Calculated properties

- a-Al2O3-coated MoS2 monolayer, S atom (bonded to 3 Mo at 2.39 Å; 3.1 Å from the defect's centre; 1.5 Å into the monolayer MoS2 from the interface) at an O dangling bond (backed by two Al) (charge -1; 1.1 Å into the amorphous Al2O3 from the interface) in a stack: HSE06 ΔSCF on HSE06+D3(BJ) geometries (remark: atoms' shifts narrowly missed their lab check; one small model of the interface; includes a wider rearrangement of the stack) S 2p BE shift vs. the same atom without the defect -0.30 eV
- Al1 N1, hafnium-hydrogen pair (Hf(Al)–H(i)), ground-state structure at each charge state q: DD-r2SCAN (remark: not checked against measurements) (-1/0) defect level above the top of the valence band 5.97 eV, pressure coefficient of the (0/-1) charge transition level with respect to the valence band edge 14 meV/GPa, linear pressure coefficient of E_CBM − ε(0/-1) 30 meV/GPa
- bulk YF3 (Pnma), etch reaction YF3(s) + 2 CH3OH(g) → YF(OCH3)2(g) + 2 HF(g): rev-vdW-DF2//r2SCAN+rVV10 (remark: only r2SCAN+rVV10 has a lab check's verdict) ΔE_rxn per atom removed (overall reaction) 5.22 eV
- a free-standing (111) film of 5 cation layers cut from polar orthorhombic (Pca21) Hf0.5Zr0.5O2, polar axis c, Hf and Zr in alternate planes, with 4 × (O replaced by NH) on each face per 45 Å² cell: one-shot HSE06 on r2SCAN+rVV10 orbitals and geometries (remark: not checked against measurements; sensitive to the arrangement of H) ionization energy shift with respect to the bare film (referenced to the bulk band edge, average of both faces) -1.86 eV
- substitutionally doped 2H-MoTe2 (P63/mmc, Sb on Te, site fraction 6.25%, N_Sb = 1.6×10²¹ cm⁻³), layered bulk crystal, periodic neutral dopants, pristine r2SCAN+rVV10 cell, no SOC: r2SCAN on r2SCAN+rVV10 geometries (remark: not checked against measurements; its carriers are neither clearly free nor bound; the valence band edge is ill-defined) change in energy with doping of the lowest level arising from valence band edge splitting -0.324 eV, spectral weight carried by the lowest component of the split valence band maximum 26 %, doping-induced shift of the second-lowest sublevel of the split valence band edge 0.302 eV, spectral weight of the second-lowest VBM-derived level 69 %
- bare Pt(111) slab, C atom (in C2H6Ga; bonded to 3 H and Ga; one of 2 alike) of the adsorbed product of the step GaMe3 → GaMe2* + Me*, surface coverage 0.94 nm⁻²: RPBE ΔSCF on r2SCAN+rVV10 geometries (remark: its lab check passed, but had no case like this; the program warned about the relaxation's electronic state; the product may have lower forms) C 1s core-level binding energy relative to EF (calibrated against one experimental peak) 282.64 eV
- the reaction AlClI* → AlCl* + I* on Al-terminated NiAl(100): RPBE//rev-vdW-DF2 (remark: the saddle is mainly another motion than the bond's breaking) reaction barrier measured from the adsorbed reactant 0.02 eV
- the gas-phase ligand exchange TiHF3 + AlH3 → TiH2F2 + AlH2F: ωB97M-V on a saddle from the learned potential OrbMol-v2 (remark: not checked against measurements; DFT didn't confirm this saddle) Eel(TS) − Eel(separated reactants) for singlet step 2 of 2 -95.5 kJ mol⁻¹
- interstitial O near the interface of amorphous Al2O3 on amorphous InGa3Zn2O8, 5.8 Å into the amorphous InGa3Zn2O8 from interface 1, bonded to 1 O at charge +2, bonded to 1 Ga + 2 In + 1 Zn at charge -2: r2SCAN meta-GGA (remark: one site in one model; the glass itself may hold the carrier; the defect moves or rebonds away from this site; the same calculation in HSE06 missed its lab check) Fermi level above the amorphous InGa3Zn2O8 VBM at which charge states +1 and 0 have equal formation energy 0.26 eV
- Hf1 O2 (Pca21), substitutional titanium impurity at the hafnium site (TiHf), charge +2, spin 1, about C1 symmetry, nucleus: O with 3 Hf at 2.02 to 2.22 Å, 2.66 Å from the atom with the most spin: PBEsol on HSE06 geometries (remark: a lower, rearranged state exists; the electron may be partly the host's own) ¹⁷O isotropic hyperfine coupling constant -3.43 MHz, electron–nuclear dipolar coupling constant T for ¹⁷O (A∥ = A_iso + 2T) -6.84 MHz, ¹⁷O NQCC 1.65 MHz, site spin magnetisation (Voronoi-cell integration) 0.099 electrons
- gaseous MgCl(NMe2), name: chloro(dimethylamido)magnesium: G0W0@ωB97X-D3(BJ)//ωB97X-D3(BJ) binding energy of the occupied level numbered 1 from the HOMO, degenerate sets counted once 8.1 eV
- amorphous ternary oxide containing gallium and zinc in a mole ratio of 1 to 2, Ga atom (neighbours O at 1.82, 1.84 and 1.88 Å; nearest metal Zn at 3.02 Å; 1.88 Å from the defect) with the most spin in its sphere at an O vacancy holding one H (charge 0; as H on metal; the missing O was bonded to 1 Ga and 2 Zn; nearest metals Zn at 1.7 Å, Ga at 1.9 Å, Zn at 2.3 Å, Zn at 3.2 Å and Zn at 3.4 Å): r2SCAN meta-GGA (remark: a learned potential made the glass; it may ionize in a larger cell; this form is never the stable one in HSE06) s-like net spin within the atom's PAW radius 0.104 electrons, atomic p spin population (PAW sphere) 0.110 electrons, d-projected spin population within the atomic PAW sphere 0.005 electrons
- Al8SbAs7 (F-43m), Na on Al's site, an ordered alloy, on the 16e site with 4 As neighbours at a mean 2.48 Å, with the pure elements as reservoirs: HSE06 hybrid DFT (remark: not checked against measurements) E_form (EF at midgap) 2.42 eV, defect charge state q (EF at midgap) -2 e, E_f(q = -1, EF = E_VBM) 3.40 eV, E_f(q = -2, EF = E_VBM) 4.08 eV
- sapphire (Al2O3), substitutional hydrogen impurity at the oxygen site (HO), defect charge of +1: PBEsol (partly with r2SCAN force constants) + T-matrix (remark: not checked against measurements; the defect's scattering is probably a little low; a charged defect's resonance can depend on the cell's size) lowest phonon resonance frequency (sharp or broad resonance) in the scattering phase shifts 10 THz
- (01-12) surface of α-AlF3 at its hexacoordinate site, reaction Al* + 3 F* + CH4(g) → Al vacancy + AlF2(CH3)(g) + HF(g) at a top Al atom (originally bonded to 6 F), A = 1.92 nm² per surface cell: r2SCAN+rVV10 (remark: this method missed its lab check on which materials etch) ΔE_rxn per atom removed (overall reaction) 7.53 eV
- a rearranged form of bare monoclinic ZrO2(001), after replacing 2.8 O per nm² by 2 Cl each, 1.07 nm² cell: r2SCAN+rVV10 (remark: a rebuilt layer, which a real surface needn't reach; from a provisional projection) mean ICOHP per Cl–Zr bond, added Cl with 2 Zr neighbours -3.05 eV, avg. Cl-Zr bond order from ICOBI, added Cl on 2 Zr 0.48